First-principles data

trigonal KScPuBr6 (P-31c, no. 163) by r2SCAN+U -> mean net atomic charge of K from Bader analysis 0.87 e, mean net atomic charge of Sc from Bader analysis 1.86 e, mean net atomic charge of Pu from Bader analysis 1.64 e, mean net atomic charge of Br from Bader analysis -0.73 e
tetragonal ScFeCo2C (P4/mmm, no. 123) by r2SCAN + spin-orbit coupling -> μ_orb of Co (spins ∥ a) 0.037 μ_B, μ_orb of C (spins ∥ a) -0.001 μ_B
monoclinic Sr4Sn5Si2 (P2/m, no. 10) by DFT-r2SCAN -> single-crystal elastic constant C46 1.4 GPa
hexagonal K2Na4BiSb (P-6m2, no. 187) by r2SCAN+rVV10 shifted to the HSE06 gap -> real part of the refractive index at 589 nm with the electric field perpendicular to c 3.19, refractive index at 589 nm for light polarized along c 5.07
monoclinic Mn3In2F8 (C2/m, no. 12) by DFT-HSE06 -> maximum magnitude of the atomic-sphere moment μ(Mn) 4.26 μ_B
monoclinic Ru2Si (Cm, no. 8) by DFT-r2SCAN -> spectral reflectance R(λ) at 450 nm 55 %, spectral reflectance R(λ) at 550 nm 54 %, spectral reflectance R(λ) at 633 nm 59 %, spectral reflectance R(λ) at 650 nm 60 %
tetragonal CePaS4 (I41/amd, no. 141) by DFT-r2SCAN -> average atomic basin volume of cerium from Bader analysis 19.3 Å^3, average atomic basin volume of protactinium from Bader analysis 18.7 Å^3, average atomic basin volume of sulfur from Bader analysis 26.0 Å^3
hexagonal AgTa3S6 (P63/mcm, no. 193) by DFT-r2SCAN -> Im ε_inter at ħω = 0.5 eV 3.6, Im ε_inter at ħω = 0.75 eV 1.8, Im ε_inter at ħω = 1 eV 1.5, Im ε_inter at ħω = 1.25 eV 1.7, Im ε_inter at ħω = 1.5 eV 1.8, Im ε_inter at ħω = 2 eV 1.5
tetragonal BaSr3Zn2 (P4mm, no. 99) by DFT-r2SCAN -> heat of formation -0.13 eV per atom
orthorhombic CaTi2O5 (Cmcm, no. 63) by DFT-r2SCAN -> single-crystal elastic constant C44 101 GPa, single-crystal elastic constant C55 47.2 GPa, single-crystal elastic constant C66 32.6 GPa
orthorhombic Y6PtZn5 (Cmmm, no. 65) by DFT-r2SCAN -> single-crystal elastic constant C44 44.1 GPa, single-crystal elastic constant C55 46.4 GPa, single-crystal elastic constant C66 26.2 GPa
monoclinic C11H19NO8 (P21, no. 4) by r2SCAN+rVV10 -> electron density-of-states effective mass 14 mₑ, effective density of states in the conduction band at 300 K 1.3e+21 per cm³, energy separation to the next conduction band 0.00 eV, hole effective mass 47 mₑ, hole density-of-states effective mass 16 mₑ, effective density of states in the valence band at 300 K 1.5e+21 per cm³